Calculations on CaYCu2Ge2 (P-3m1) with PET-OMAD-S (machine-learned potential) yield a C44 of 41.95 GPa, a VRH Poisson's ratio of 0.262, a polycrystalline longitudinal sound velocity of 4.597 km/s, a transverse sound velocity v_t of the polycrystalline aggregate of 2.611 km/s and a Debye temperature (elastic) of 323.6 K.
Calculations on a neutral Sb vacancy (site 2 of 6) in InGa7As2Sb6 (P1) (32-atom cell, from the pure elements) with DFT-HSE06 (remark: doubtful: it includes the strain energy of another functional's geometry) yield a defect formation enthalpy ΔH_f of 3.46 eV.
With rVV10, we obtain for OsKOBr4 (C2/m, no. 12) a V/N of 25.4 A^3/atom.
Calculations on a C_i^× center in gamma′-AlNi3 (Pm-3m, no. 221) (32-atom supercell) with DFT-PBEsol yield an electronic density of states near the Fermi level (within about 0.4 eV) of 0.883 states/eV per atom, a total spin moment m_s of the cell of 0.003 Bohr magnetons and a largest local spin magnetic moment μ_spin of 0.000 Bohr magnetons.